Computed values

Crystal  Space group  System  Method  Remark  Result
TaSn2S2Se4  P3m1  neutral Ta vacancy, 36-atom cell, from the pure elements  r2SCAN+D3(BJ)  -  defect formation enthalpy ΔH_f 3.03 eV
(11-20)-oriented In2Pt4YCa surface  P-6m2  11.3 Å slab  r2SCAN meta-GGA  -  mean nearest-neighbour distance 2.772 Å; height difference between the highest and lowest nuclei in the film 9.341 Å; minimum nearest-neighbour distance 2.689 Å
Pt5Nb4  I4/mmm  -  vdW-DF3-opt1  -  density of states N(E) averaged over approximately E_F ± 0.4 eV 0.947 states/eV per atom
In4Se3S  -  Ga_In (site 1 of 4) in a sheet, 12.5% Ga substitution  GGA-PBEsol  -  EA 4.40 eV
HfTi2CrC4  C2/m  (010) surface, 7.7 Å film  GGA-PBEsol  -  density of states N(E) averaged over approximately E_F ± 0.2 eV 0.455 states/eV per atom; maximum spin magnetic moment on a single atom 0.000 Bohr magnetons
(101)-oriented MnSrSb2 surface  P4/nmm  4.1 Å slab  HSEsol  not the ground state  theoretical energy gap 0.00 eV
MgV2O4  I41/amd  Ta substituting for V, 1 in 8  r2SCAN meta-GGA  doubtful: the reference from which the result counts may be unsound  substitution energy -0.56 eV
ZnHgS2  Pm  Zn_Hg[0] (site 3 of 3), 24-atom cell, chemical potentials of the pure elements  GGA-PBEsol  -  defect formation enthalpy ΔH_f -1.34 eV